Simulation summary

(0001) face of alpha-quartz SiO2 bearing 9.7 fluorine atoms per square nanometer, etch step (*O)SiF3 + COF2(g) → *OCOF + SiF4(g) (COF2 breaking the last Si-O back bond; once the site has reacted with 1 HF), 1.44 nm² supercell
functional: rev-vdW-DF2//r2SCAN+rVV10
remark: r2SCAN+rVV10 missed its lab check on barriers
activation barrier (from the adsorbed state): 2.60 eV
transition-state energy (relative to the separated reactants): 2.39 eV
reverse barrier (from the adsorbed products): 2.87 eV
overall barrier (largest rise from any state to a later one, desorption included): 2.60 eV

Si(111), with one F on each top Si atom, etch step (*Si)3SiF + H(g) → (*Si)2SiHF + *Si• (H• breaking the Si-Si back bond), 1.15 nm² cell
functional: HSE06-D3(BJ)//r2SCAN+rVV10 with a ωB97M-V cluster correction
remark: r2SCAN+rVV10 missed its lab check on barriers; semilocal DFT tends to lower or remove radicals' barriers; the saddle may be that of another motion
activation barrier (from the adsorbed state): 0.06 eV
transition-state energy (relative to the separated reactants): 0.07 eV
overall barrier (largest rise from any state to a later one): 0.07 eV